1. indium zinc oxide (amorphous, 1 In per 5 Zn), Zn atom (bonded to 4 O; 2.35 Å from the defect) (the lower in coupling of 2 such) at interstitial H (charge -1; as a hydroxyl; nearest metals Zn at 2.3 Å, Zn at 2.3 Å, Zn at 2.6 Å, In at 2.6 Å and In at 2.6 Å): HSE06 on r²SCAN geometries (remark: such values missed their lab check; a learned potential made the glass; metals trap two of the electrons, and in HSE06 such forms are almost never as stable as charge +1) ⁶⁷Zn C_Q -30.9 MHz
2. amorphous Ga-Zn oxide (Ga:Zn = 1:5), Zn atom (bonded to 4 O; 3.30 Å from the defect) at an O vacancy holding two H (charge 0; as two H on metals; the missing O was bonded to 1 Ga and 3 Zn; nearest metals Ga at 1.6 Å, Zn at 2.1 Å, Zn at 2.2 Å, Zn at 3.0 Å and Zn at 3.5 Å): r2SCAN meta-GGA (remark: such values missed their lab check; a learned potential made the glass; includes a lasting rearrangement of the glass) ⁶⁷Zn C_Q 28.2 MHz, EFG tensor asymmetry 0.82
3. indium zinc oxide (amorphous, 1 In per 2 Zn), Zn atom (bonded to 4 O; 3.99 Å from the defect) at an O vacancy holding two H (charge +2; as one H on metal and a hydroxyl; the missing O was bonded to 2 In and 1 Zn; nearest metals Zn at 1.9 Å, In at 2.0 Å, In at 2.0 Å, In at 3.2 Å and Zn at 3.9 Å): HSE06 on r²SCAN geometries (remark: such values missed their lab check; a learned potential made the glass) ⁶⁷Zn C_Q 20.8 MHz
4. gallium zinc oxide (amorphous, 1 Ga per 1 Zn), Zn atom (bonded to 4 O; 3.40 Å from the defect) at an O vacancy (charge 0; the missing O was bonded to 2 Ga and 1 Zn; nearest metals Zn at 1.4 Å, Ga at 1.7 Å, Ga at 3.0 Å, Ga at 3.1 Å and Ga at 3.4 Å): HSE06 on r²SCAN geometries (remark: such values missed their lab check; a learned potential made the glass) ⁶⁷Zn C_Q -20.5 MHz